Computed values

We ran DFT (r2SCAN) on Ag2HgGeS2Se2 (No. 42) and found that its formation enthalpy is -0.27 eV per atom.

We ran DFT (PBEsol) on a (11-20) surface slab of ScCuO2 (thickness ≈ 10 Å) and found that its EA is 2.02 eV.

When HfCuGe2 (100) (No. 129) (slab thickness = 5.6 Å) is calculated with DFT (PBEsol), the electronic density of states near the Fermi level (within about 0.2 eV) is 0.677 states/eV per atom.

We ran DFT (r2SCAN) on LaRuCoB2 (No. 119) and found that its lattice parameter a is 3.791 angstrom, its lattice parameter c is 10.15 angstrom, its ρ is 7.301 g/cm^3, its mean nearest-neighbour distance is 2.273 angstrom and its minimum nearest-neighbour distance is 2.050 angstrom.

We ran optB86b-vdW on Co3Pd2 (P3m1) and found that its electronic density of states near the Fermi level (within about 0.4 eV) is 1.027 states/eV per atom, its spin polarisation of the electronic states near the Fermi level is -60.67 % and its highest spin moment of any atom is 1.888 μB.

We ran hybrid DFT (HSE06) on a titanium substitutional on tin in RuSn2 (No. 140) (substituted fraction x = 1/16) and found that its electronic density of states near the Fermi level (within about 0.4 eV) is 0.432 states/eV per atom.

We ran PET-OMat-S (machine-learned potential) on Sr2TeSeV4O16 (C2/m) and found that its volume per atom is 15.9 Å³/atom.

We ran hybrid DFT (HSE06) on Ba2TeSe (P4/mmm) and found that its ρ is 5.773 g/cm^3, its mean nearest-neighbour distance is 3.556 angstrom, its mean Te–neighbor distance (8 nearest neighbors) is 3.556 angstrom and its mean Se–neighbor distance (8 nearest neighbors) is 3.556 angstrom.

When HfZrMoO6 (Cm) is calculated with DFT (PBEsol), the volume per atom is 11.0 Å³/atom.

When C substituting for P in Nb5B2P (Fmmm) (1 in 4) is calculated with DFT (r2SCAN), the lattice parameter a is 8.724 angstrom, the cell parameter along the b axis is 8.726 angstrom, the lattice parameter c is 11.48 angstrom, the doped-site bond distance d_avg, averaged over the 10 nearest neighbours is 2.626 angstrom and the per-atom volume change ΔV/V_0 is -1.561 %.

When NiSeS (No. 198) is calculated with hybrid DFT (HSE06), the electronic density of states near the Fermi level (within about 0.4 eV) is 0.535 states/eV per atom.

We ran HSE12s on Ti2Si (100) (No. 140) (slab thickness = 6.1 Å) and found that its electronic density of states near the Fermi level (within about 0.2 eV) is 0.559 states/eV per atom.

We ran hybrid DFT (HSE06) on an indium substitutional on titanium in calcium fluorotitanate (No. 148) (substituted fraction x = 1/4) and found that its theoretical largest spacing between adjacent energy levels near the Fermi level is 6.353 eV, its theoretical HOMO-LUMO energy gap ΔE_HL is 0.611 eV and its highest spin moment of any atom is 0.151 μB.

We ran DFT-LDA on a gallium substitutional on aluminum (site 1 of 2) in D022 vanadium trialuminide (No. 139) (substituted fraction x = 1/27) (remark: doubtful: it includes the strain energy of another functional's geometry) and found that its energy of substitution is 0.01 eV.

When neutral interstitial silver in Ag2GeTe3 (No. 8) (30 atoms per supercell, pure elements as reference) is calculated with MS-PBEl (remark: doubtful: it includes the strain energy of another functional's geometry), the E_form is 0.45 eV.

We ran r²SCAN+D3(BJ) on a phosphorus substitutional on oxygen (site 2 of 5) in B-type lutetium sesquioxide (substituted fraction x = 1/18) and found that its total spin magnetic moment of the cell is 1 μB and its highest spin moment of any atom is 0.361 μB.